Simulation summary

Crystal & Space group & Method & Remark & Result \\
\hline
EuB$_2$O$_3$F$_2$ & P321, #150 & DFT-r2SCAN & the magnetic order is undecided & largest atomic moment 6.83 μB; magnetisation 1.05 T; lead of parallel spins over the best other order 0.0 meV per magnetic atom \\
TiCl$_2$ & Fd-3m, #227 & r2SCAN+U+rVV10 & - & largest atomic moment 1.54 μB; magnetisation 0.00 T; lead of parallel spins over the best other order -34 meV per magnetic atom \\
Na4(O2)3 & I-4m2 & DFT-r2SCAN & - & largest atomic moment 0.26 μB; magnetisation 0.18 T; size of the spin polarisation at Fermi level 100 %; lead of parallel spins over the best other order 3 meV per magnetic atom \\
CrBrCl$_2$ & C2/m, #12 & r2SCAN+U+rVV10 & the magnetic order is undecided & largest atomic moment 2.77 μB; magnetisation 0.37 T; lead of parallel spins over the best other order 0.0 meV per magnetic atom \\